With r2SCAN shifted to the HSE06 gap, we obtain for Na2PaTaN4 in P2/m a refractive index at 589 nm (perpendicular to the ab plane) of 2.34, a refractive index at 589 nm (along b) of 3.03 and a refractive index at 589 nm (along a) of 3.09. With r2SCAN, we obtain for Zr4InAlC2 in P-6m2 a reflectance (450 nm) of 46 %, a reflectance (550 nm) of 45 %, a reflectance (633 nm) of 49 % and a reflectance (650 nm) of 50 %. Calculations on Ca3Ni2Zn7 in R-3m with r2SCAN yield a field gradient Vzz (Ni) of 1.11 ×10²¹ V/m², a field gradient's asymmetry (Ni) of 0.00, a quadrupole coupling size (Ni) of 4.35 MHz and a highest NQR line (Ni) of 2.17 MHz. Calculations on C5H8Cl3MnNO in P2_1/c with r2SCAN+rVV10 yield a mean spins with what they induce (Mn) of 5 μB. With r2SCAN, we obtain for Mn3Pd2Au6 in C2/m a resistivity times mean free path along worst axis of 17.3 ×10⁻¹⁶ Ω m² and a spin polarisation of current of 48 %. With r2SCAN, we obtain for Sc12Ni6Ag in Im-3 a volume of 19.1 Å³/atom. With r2SCAN+rVV10, we obtain for Cs2AsBr5 in I4mm a mean Bader charge (Cs) of 0.85 e, a mean Bader charge (As) of 1.03 e and a mean Bader charge (Br) of -0.55 e. With r2SCAN, we obtain for Ta2Mn in Cmcm a reflectance (450 nm) of 60 %, a reflectance (550 nm) of 60 %, a reflectance (633 nm) of 60 % and a reflectance (650 nm) of 60 %. With r2SCAN, we obtain for Y2Ni4GeP3 in P-4m2 a field gradient Vzz (Y) of 2.33 ×10²¹ V/m², a field gradient's asymmetry (Y) of 0.90, a field gradient Vzz (Ge) of -13.5 ×10²¹ V/m², a field gradient's asymmetry (Ge) of 0.00, a quadrupole coupling size (Ge) of 63.9 MHz and a highest NQR line (Ge) of 10.7 MHz. With r2SCAN, we obtain for ZrNbGe in P4/nmm a unscreened plasma energy of free electrons of 4.19 eV, a least unscreened plasma energy over polarisations of 2.74 eV, a lowest plasmon of 18.06 eV, a sunlight absorbed by an opaque piece of 44 %, a daylight through a 10 nm film of 23 % and a width of hyperbolic range of 0.00 eV. Calculations on AgIrTe4 in P2/m with r2SCAN+rVV10 yield an elastic constant (C11) of 68.9 GPa, an elastic constant (C12) of 34.9 GPa, an elastic constant (C13) of 16.3 GPa, an elastic constant (C22) of 134 GPa, an elastic constant (C23) of 26.4 GPa and an elastic constant (C33) of 74.2 GPa. Calculations on MgRhAgIn in F-43m with r2SCAN yield a bulk modulus of 116 GPa. Calculations on Rb3PO3S in R3c with r2SCAN yield a distance to the next valence band of 0.00 eV. With r2SCAN, we obtain for LaEuCuO4 in I4mm an electron mass (in the ab plane) of 0.56 m_e. With r2SCAN+rVV10, we obtain for K6Na3AlSb4 in P6_3/mmc a gap slope with pressure of 102 meV/GPa, a calculated gap slope with log volume of -2.04 eV, a calculated least direct gap slope with log volume of -1.95 eV and a hydrostatic bulk modulus of 20.0 GPa. With r2SCAN, we obtain for Ca3Mg7Ga4 in C2/m a bulk modulus of 43 GPa.